According to ωB97X-D3(BJ), gaseous IrOCl3 has a permanent electric dipole moment (μ) of 0.67 D.

At the rev-vdW-DF2 level, gaseous Zr(C20H29)(C7H7) (C20H29 has SMILES c1c(C2CCCC2)c[c-](C2CCCC2)c1C1CCCC1, C7H7 has SMILES C1=CC=C[CH-]C=C1) (from the crystal with space group Pna21, 8 formula units per primitive cell, an ordered model of a disordered crystal) shows a net dipole moment of 2.70 D and a mean Zr-C bond length of 2.416 Å.

At the ωB97X-D3(BJ) level, gaseous Al((CH3)3CNH)(CH3)Cl shows a permanent electric dipole moment (μ) of 2.73 D.

At the rev-vdW-DF2 level, gaseous Os(C5Me5)(C10H11) (C10H11 has SMILES [CH2-]C(C)=Cc1ccccc1) (from the P21/c structure with 4 formula units per primitive unit cell, hypothetical, modelled on the Ru analogue's crystal packing) shows a net dipole moment of 2.11 D and a mean Os-C bond length of 2.215 Å.

At the ωB97X-D3(BJ) level, gaseous Ir((CH3)3CNH)(cod) (cod: 1,5-cyclooctadiene) shows a permanent electric dipole moment (μ) of 1.12 D.

According to ωB97X-D3(BJ), gaseous RhBr(CO)2 has a permanent electric dipole moment (μ) of 3.34 D.

According to ωB97X-D3(BJ), gaseous PtHBrCl2(CO)2 has a permanent electric dipole moment (μ) of 4.46 D.

According to ωB97M-V without VV10//ωB97X-D3(BJ), gaseous P(NH2)(NHtBu)2 (name: aminobis(tert-butylamino)phosphine) has a magnitude of the dipole moment of 0.85 D.

At the ωB97X-D3(BJ) level, gaseous Rh(CH2CHCH2)(NH2)2(CO) (remark: a species has a lower, rearranged form) shows a permanent electric dipole moment (μ) of 1.91 D.

According to ωB97X-D3(BJ), gaseous GeH2F2 has a permanent electric dipole moment (μ) of 2.64 D.

According to ωB97X-D3(BJ), gaseous RhH(GeH3)(acac)(CO) (acac: acetylacetonate) has a permanent electric dipole moment (μ) of 2.75 D.

At the ωB97X-D3(BJ) level, gaseous Sc(CH3)2Br shows a permanent electric dipole moment (μ) of 2.09 D.

At the ωB97X-D3(BJ) level, gaseous Hf(N(CH3)2)2CpCl shows a permanent electric dipole moment (μ) of 3.11 D.

At the ωB97X-D3(BJ) level, gaseous RhH(acac)(PH2)(CO) (acac: acetylacetonate) shows a permanent electric dipole moment (μ) of 2.45 D.

At the rev-vdW-DF2 level, gaseous GaC11H29OSi2, the monomer of Ga2(CH2SiMe3)4(OiPr)2 (CH2SiMe3 has SMILES C[Si](C)(C)[CH2-]) (from the P1̄ structure with 2 formula units per primitive unit cell, hypothetical, modelled on the In analogue's crystal packing) shows a net dipole moment of 1.70 D.

At the rev-vdW-DF2 level, gaseous Al2(tBu)4(CH5N2)2 (CH5N2 has SMILES CN[NH-]) (from the P21/c structure with 4 formula units per primitive unit cell, hypothetical, modelled on the Ga analogue's crystal packing) shows a net dipole moment of 0.00 D, a mean Al-C bond length of 2.026 Å and a mean Al-N bond length of 1.999 Å.